First-principles data

Crystal & Space group & Case & Theory & Remark & Result \\
\hline
ordered Sn$_{0.25}$Ge$_{0.75}$Se$_{0.75}$Te$_{0.25}$(11-20) slab & R3m, No. 160 & 8.1 Å slab & HISS+SOC & - & valence band maximum below the vacuum level 5.3 eV \\
CoNi$_4$Cu$_3$ & P2/m, No. 10 & neutral nitrogen interstitial, 32 atoms per supercell & HSE & doubtful: the cells may be in different spin or electronic states, so their differences needn't come from the stated change & spin polarization near the Fermi level 2.11 %; total magnetization of the cell 18.85 μ_B \\
CaZn$_3$Ga & I4mm, No. 107 & - & r²SCAN & - & a-axis length 4.212 Å; lattice constant c 10.53 Å; crystal density 5.441 g/cm³; average nearest-neighbor distance 2.640 Å; shortest nearest-neighbor distance 2.464 Å \\
WTiMo2S8 & P3m1 & neutral W-on-Mo antisite (site 2 of 2), 36-atom cell, from the pure elements & rVV10 & - & defect formation energy 0.2 eV \\
Y$_6$P$_5$As(010) slab & C2/m, No. 12 & 17.9 Å slab & r2SCAN+SOC & - & work function φ 3.8 eV \\
CoCu$_2$(111) slab & Fm-3m, No. 225 & 15.6 Å slab & GGA-PBEsol & - & surface formation energy 1.2 J m-2 \\
ordered K$_{1.5}$Na$_{1.5}$Bi & P3m1, No. 156 & - & PET-OMat-S (machine-learned potential) & - & elastic stiffness constant C$_{44}$ 5.76 GPa; isotropic Poisson ratio (VRH) 0.259; longitudinal sound speed in the polycrystalline material 2.622 km s⁻¹; polycrystalline transverse sound velocity 1.495 km s⁻¹; elastic-constant Debye temperature T$_D$ 146.1 K \\
Y2GeCl2 & R-3m & sheet, 3 layers & vdW-DF & - & electron affinity χ 4.0 eV \\
TaPtSi & P21/m & - & HSE & - & theoretical bandgap 0.0 eV \\
MgLa$_3$Zn$_4$ & R-3m, No. 166 & - & r²SCAN & - & DOS within ~0.2 eV of E$_F$ 0.755 states/eV per atom \\
CaAu$_7$ & Fm-3m, No. 225 & - & optB88-vdW & - & DOS within ~0.4 eV of E$_F$ 0.330 states/eV per atom \\
Ti$_3$VCN$_3$ & R3m, No. 160 & - & PET-OMAD-S (machine-learned potential) & without LO-TO splitting & highest phonon wavenumber at q = 0 (without LO–TO splitting) 686 cm-1 \\
ZrIrIn5 & P4/mmm & neutral Ir vacancy, 28-atom cell & r2SCAN-L & - & DOS within ~0.4 eV of E$_F$ 0.448 states/eV per atom \\
AgGaSSe & I2$_1$2$_1$2$_1$, No. 24 & - & r²SCAN & - & a-axis length 5.766 Å; b-axis lattice constant 5.987 Å; lattice constant c 10.70 Å \\
Ca$_2$CdSb$_2$(110) slab & Pnma, No. 62 & 7.7 Å slab & BEEF-vdW & doubtful: it includes the strain energy of another functional's geometry & surface formation energy 0.7 J m-2 \\
ZrTi$_4$N$_2$ & R-3m, No. 166 & iron-on-titanium substitution (site 2 of 2), site fraction 1/16 & r²SCAN & - & substitution energy E$_{sub}$ 2.0 eV \\